crystal & system & theory & remark & length of the shortest copper–copper bond [Å] & Cu-Cu bond length (max) [Å] & Cu(surface)-In(adsorbate) bond distance [Å] \\
\hline
clean Cu(100) & surface Cu atom (bonded to 8 Cu, and to In of the adsorbate; level with the adsorbate-free surface's top heavy atom; one of 2 alike) beside reacted InMe3 (split into CH3In (on Cu) and 2 × CH3 (on Cu)), coverage 0.99 per nm² & r2SCAN+rVV10 & other products may be lower & 2.45 & 2.55 & 2.60 \\